DFT results

HSE06 hybrid DFT gives the neutral Ag vacancy (site 3 of 4) in Ag7Al [P4/mmm] (silver-rich, 32 atoms/cell) (remark: doubtful: it includes the strain energy of another functional's geometry) a formation enthalpy of 0.80 eV.

HSE06 hybrid DFT predicts that a neutral Ge vacancy in Cu9Zn2Ge [P4/mmm] (48-atom cell, from the pure elements) (remark: doubtful: it includes the strain energy of another functional's geometry) has a formation enthalpy of 0.81 eV.